Simulation summary

transition-state theory on rev-vdW-DF2//r2SCAN+rVV10 predicts that the reaction Ru(tmm)(CO)3 → Ru(tmm)(CO)2* + CO* (Ru(tmm)(CO)3 = tricarbonyl(trimethylenemethane)ruthenium) at a full inhibitor layer of (dimethylamino)trimethylsilane (bound by SiMe3(NMe2) → SiC5H14N* + ½ H2; 2.0 per nm²) on clean Cu(100) surface (1.01 nm² cell, gas at 10 Pa) (remark: not checked against measurements; with estimated vibrations) has a Arrhenius activation energy of the reaction from the adsorbed state (250 °C) of 1.76 eV, a log10 of the rate constant of the reaction from the adsorbed state in s⁻¹ (250 °C) of -4.2, a log10 of the reverse rate constant in s⁻¹ (250 °C) of 6.7 and a log10 of the forward rate per site in s⁻¹, ignoring the reverse reaction (250 °C) of -14.0.
transition-state theory on ωB97M-V//r2SCAN+rVV10 gives the reaction [C6H7N]* + HfCl4 → [C6H7N]·HfCl4* at a full inhibitor layer of aniline (bound by aniline → C6H6N* + H*; 1.7 per nm²) on bare amorphous HfO2 (1.19 nm² cell, gas at 10 Pa) (remark: not checked against measurements; an unconfirmed saddle; one patch of a glass that a learned potential made; with estimated vibrations) a Arrhenius activation energy of the reaction from the adsorbed state (250 °C) of 1.81 eV, a log10 of the rate constant of the reaction from the adsorbed state in s⁻¹ (250 °C) of -4.4, a log10 of the reverse rate constant in s⁻¹ (250 °C) of 4.0 and a log10 of the forward rate per site in s⁻¹, ignoring the reverse reaction (250 °C) of -4.4.
transition-state theory on HSE06-D3(BJ)//r2SCAN+rVV10 predicts that the reaction Mo(NMe2)3* + H2 → MoH(NMe2)2* + HNMe2 on methylated amorphous SiO2 (a model of SiOCH), with 2.8 Si-CH3 and 1.4 OH per nm², carrying the product of O-H* + Mo(NMe2)4 → O-Mo(NMe2)3* + HNMe2 (1.45 nm² cell, gas at 10 Pa) (remark: not checked against measurements; a bond of the adsorbed molecule is much longer than in the gas; one patch of a glass that a learned potential made; the reference surface isn't in its lowest form; the reference surface relaxed to a lower form; the slab may have a lower form) has a Arrhenius activation energy of the reaction from the adsorbed state (250 °C) of 1.01 eV and a log10 of the rate constant of the reaction from the adsorbed state in s⁻¹ (250 °C) of 3.1.
transition-state theory on rev-vdW-DF2//r2SCAN+rVV10 predicts that the reaction Ru(EtCp)2 → C14H17Ru* + H* (by C-H scission; Ru(EtCp)2 = bis(ethylcyclopentadienyl)ruthenium) at a full inhibitor layer of phenylphosphonic acid (bound by PhPO3H2 → PC6H6O3* + ½ H2; 1.9 per nm²) on clean Ru(0001) surface (1.57 nm² cell, gas at 10 Pa) (remark: not checked against measurements; with estimated vibrations) has a Arrhenius activation energy of the reaction from the adsorbed state (250 °C) of 1.75 eV, a log10 of the rate constant of the reaction from the adsorbed state in s⁻¹ (250 °C) of -4.1, a log10 of the reverse rate constant in s⁻¹ (250 °C) of 10.9 and a log10 of the reaction probability per collision (250 °C) of -13.4.
transition-state theory on optB88-vdW//r2SCAN+rVV10 predicts that the reaction [C4H9O3P]H* + MoF6 → [C4H9O3P]MoF5* + HF at a full inhibitor layer of butylphosphonic acid (bound by BuPO3H2 → PC4H10O3* + ½ H2; 5.4 per nm²), less one molecule per cell, on clean W(110) surface (1.48 nm² cell, gas at 10 Pa) (remark: not checked against measurements; a higher saddle may lie on the way; an unconfirmed saddle; the reference layer relaxed to a lower form; with estimated vibrations) has a Arrhenius activation energy of the reaction from the adsorbed state (400 °C) of 0.95 eV, a log10 of the rate constant of the reaction from the adsorbed state in s⁻¹ (400 °C) of 6.1 and a log10 of the reaction probability per collision (400 °C) of 0.0.
transition-state theory on optB88-vdW//r2SCAN+rVV10 gives the reaction MoO2Cl2 → MoO2Cl* + Cl* at a full inhibitor layer of hexafluoroacetylacetone (enol) (bound by Hhfac → C5HO2F6* + ½ H2; 2.8 per nm²) on bare TiN(100) surface (1.78 nm² cell, gas at 10 Pa) (remark: not checked against measurements; from a constrained structure, not a true saddle; its electronic state is in doubt; the top may be a constrained point on the way into the layer; with estimated vibrations) a Arrhenius activation energy of the reaction from the adsorbed state (400 °C) of 1.24 eV, a log10 of the rate constant of the reaction from the adsorbed state in s⁻¹ (400 °C) of 1.2, a log10 of the reverse rate constant in s⁻¹ (400 °C) of 8.6 and a log10 of the forward rate per site in s⁻¹, ignoring the reverse reaction (400 °C) of -8.7.
transition-state theory on rev-vdW-DF2//r2SCAN+rVV10 predicts that the reaction N-H* + MoCp2H2 → N-MoH(C5H5)2* + H2 (MoCp2H2 = bis(cyclopentadienyl)dihydridomolybdenum) at a full inhibitor layer of acetic acid (bound by AcOH + NH2* → C2H3O2* + NH3; 4.3 per nm²) on a-Si3N4 with 4.3 NH2/nm² and 4.3 NH/nm² (1.16 nm² cell, gas at 10 Pa) (remark: not checked against measurements; a spectator ligand has slipped on or left its metal; an unconfirmed saddle; its edge-sharing tetrahedra may be unusually reactive; one patch of a glass that a learned potential made; the slab has a lower form; with estimated vibrations) has a Arrhenius activation energy of the reaction from the adsorbed state (250 °C) of 3.11 eV, a log10 of the rate constant of the reaction from the adsorbed state in s⁻¹ (250 °C) of -18.4, a log10 of the reverse rate constant in s⁻¹ (250 °C) of 0.6 and a log10 of the reaction probability per collision (250 °C) of -29.3.
transition-state theory on rev-vdW-DF2//r2SCAN+rVV10 predicts that the reaction Ru(tmm)(CO)3 → Ru(CO)3* + tmm* (Ru(tmm)(CO)3 = tricarbonyl(trimethylenemethane)ruthenium) on Mo(110), with half a layer of O in threefold hollows (2×1) (1.12 nm² cell, gas at 10 Pa) (remark: this method missed its lab check on sticking probabilities; a lower, reacted state exists; crowded by its periodic images; with estimated vibrations) has a Arrhenius activation energy of the reaction from the adsorbed state (250 °C) of 0.52 eV, a log10 of the rate constant of the reaction from the adsorbed state in s⁻¹ (250 °C) of 8.8, a log10 of the reverse rate constant in s⁻¹ (250 °C) of 7.9 and a log10 of the forward rate per site in s⁻¹, ignoring the reverse reaction (250 °C) of 0.2.